Compound, Symmetry, Method, θ_D from the mean sound velocity [K]
KLaSTe, R3m, PBEsol, 218.2